Calculated properties

According to LDA on r2SCAN geometries, glide on (110) with slip vector 1/2[1-11] in AlIr (Pm-3m, No. 221) (ε_∥ = +2% (biaxial, in-plane, tension positive)) (remark: not checked against measurements) has a fault energy after the whole slip (relaxed only along the normal) of 1588 mJ/m².